Simulation summary

Ga3NPAs (P3m1, no. 156), neutral native As interstitial, 36-site supercell, all Δμ = 0 relative to the elemental phases
functional: AM05
remark: doubtful: it includes the strain energy of another functional's geometry
formation energy: -0.30 eV

HfTa5C6 (P-3m1), neutral Ta vacancy (site 2 of 3), 48-atom cell, from the pure elements
functional: r2SCAN meta-GGA
formation energy: 4.06 eV

Ti3Ag2 (I4/mmm, no. 139), neutral Ti-on-Ag antisite defect, supercell of 25 atoms, under silver-rich conditions
functional: DFT (PBEsol)
formation energy: 0.78 eV

InNiSn (F-43m, no. 216), neutral Sn-on-In antisite defect, 24-site supercell, all Δμ = 0 relative to the elemental phases
functional: DFT-LDA
formation energy: -0.01 eV

Sc3Si (Pnma, no. 62), neutral Sc vacancy (3-fold site), supercell of 32 atoms, under scandium-rich conditions
functional: DFT (PBEsol)
formation energy: 2.24 eV

CaInO2Cl (C2/m, no. 12), neutral Cl vacancy, 30-site supercell, all Δμ = 0 relative to the elemental phases
functional: DFT (PBEsol)
formation energy: 3.75 eV

LaZnAsN (P63mc), neutral N-on-As antisite, 32-atom cell, from the pure elements
functional: WC
remark: doubtful: it includes the strain energy of another functional's geometry
formation energy: 0.95 eV

Ti3Ta3C4Si2 (P-3m1, no. 164), neutral N interstitial, 48-site supercell, all Δμ = 0 relative to the elemental phases
functional: HSE06 hybrid DFT
remark: doubtful: it includes the strain energy of another functional's geometry
formation energy: -1.12 eV

Zn2TiO4 (Imma, no. 74), neutral Zn vacancy (4-fold site), 28-site supercell, all Δμ = 0 relative to the elemental phases
functional: mBEEF
remark: doubtful: it includes the strain energy of another functional's geometry
formation energy: 5.59 eV

RuPtNi2Al4 (P4mm, no. 99), neutral Ru vacancy, 32-site supercell, all Δμ = 0 relative to the elemental phases
functional: DFT (PBEsol)
formation energy: 1.81 eV

ZrAsS (C2/m, no. 12), neutral Zr vacancy, 30-site supercell, all Δμ = 0 relative to the elemental phases
functional: r2SCAN+SOC
remark: doubtful: it includes the strain energy of another functional's geometry
formation energy: 6.51 eV

MnFeAl2 (Cmcm, no. 63), neutral Mn vacancy, 32-site supercell, all Δμ = 0 relative to the elemental phases
functional: DFT (PBEsol)
formation energy: 0.16 eV

MnIn2GeO6 (R3, no. 146), neutral In vacancy (site 2 of 2), 40-site supercell, all Δμ = 0 relative to the elemental phases
functional: HSE06 hybrid DFT
remark: doubtful: it includes the strain energy of another functional's geometry
formation energy: 5.01 eV

SnSi7Ge8 (Amm2, no. 38), neutral Sn-on-Si antisite defect (site 3 of 4), 48-site supercell, all Δμ = 0 relative to the elemental phases
functional: PET-OMat-S (machine-learned potential)
formation energy: 0.12 eV

Ti2Ir9Ni (P4/mmm, no. 123), neutral Ni vacancy, 48-site supercell, all Δμ = 0 relative to the elemental phases
functional: TM
remark: doubtful: it includes the strain energy of another functional's geometry
formation energy: 2.24 eV

Ga3Se4 (P-43m, no. 215), neutral Se vacancy, supercell of 28 atoms, under selenium-rich conditions
functional: r2SCAN meta-GGA
remark: doubtful: it includes the strain energy of another functional's geometry
formation energy: -0.97 eV